DFT results

* β-Si3N4, neutral V_N defect (site 1 of 2), 28-atom supercell, Si-rich conditions: SevenNet-l3i5 (machine-learned potential) formation enthalpy 3.11 eV
* InSe (Pnnm), (001) surface, 8.3 Å film: HSE06@PBE (remark: doubtful) calculated energy band gap 1.76 eV [experimental value: InSe (phase not stated): band gap 1.27 eV (single crystal, n-type, long-wavelength photoresponse cut-off, photocurrent spectrum cut-off)]
* Al5BN6 (P-62m): rVV10 E_f -1.01 eV per atom
* Cd2HgTe3 (Pm), Zn_Cd defect (site 4 of 4), 1 of 8 replaced: r2SCAN energy of substitution 0.08 eV
* Zn2SSe (R3m), (11-20) surface plane, film thickness 3.9 Å: HSE06@PBE ionization energy 6.69 eV
* WC-type MoN (P-6m2), (11-20) surface, 4.3 Å film: PET-OMat-S (machine-learned potential) surface formation energy 1.86 J m-2
* β-NiAs2: PBE (remark: doubtful: it includes the strain energy of another functional's geometry) E_f -0.25 eV per atom
* Fe2Ni3Al5 (C2/m), (010) surface plane, film thickness 5.9 Å: PBEsol (remark: doubtful) surface formation energy 2.24 J m-2
* ZrB12 (Fm-3m): PBE (remark: doubtful: it includes the strain energy of another functional's geometry) E_f -0.22 eV per atom
* RuCoNi2PtAl5 (Amm2): SCAN density of states within about 0.4 eV of the Fermi energy 0.267 states/eV per atom, electron spin polarization in an energy window around E_F -0.33 %, largest local spin magnetic moment μ_spin 1.311 Bohr magnetons
* Al4P3As (Cm), (010) surface, 9.8 Å film: r2SCAN mean nearest-neighbour distance 2.349 angstrom, film thickness t from the outermost nuclear positions 8.393 angstrom, shortest interatomic distance d_min 2.305 angstrom
* MnFeNi6 (Fm-3m): r2SCAN volume per atom 11.0 Å^3/atom